crystal, symmetry, method, volume [Å³ per atom]
GeO₄Si, No. 1, DFT (PBEsol), 13.2